crystal & space group & method & electron effective mass m* [m0] \\
\hline
MnMo$_{2}$S$_{4}$ & C2/m & r²SCAN & 2.20 \\
ZnB12H12 & No. 2 & r2SCAN+rVV10 & 0.64 \\
Ba$_{2}$YTaS$_{6}$ & Fm$\bar{3}$m & r2SCAN+rVV10 & 0.35 \\
Sr(VO)$_{2}$(AsO$_{4}$)$_{2}$ & P2$_{1}$2$_{1}$2$_{1}$ & r2SCAN+U & 3.00 \\
Sr$_{2}$CoO$_{3}$Cl & P2$_{1}$/m & r2SCAN+U & 8.50 \\
TlTaV$_{2}$O$_{8}$ & Pnma & r²SCAN & 2.60 \\
GaIrS & Pmn2$_{1}$ & r²SCAN & 0.69 \\
La3CmO4Cl4 & Pmm2 & r²SCAN & 0.93 \\
CsNdGeI$_{6}$ & P312 & r2SCAN+rVV10 & 2.40 \\
Cs2Rh2NpS6 & C2/m & r2SCAN+rVV10 & 2.50 \\
LiTl2AgS4 & I-4 & r2SCAN+rVV10 & 0.16 \\
AgRuF$_{7}$ & P2$_{1}$/c & r2SCAN+rVV10 & 2.90 \\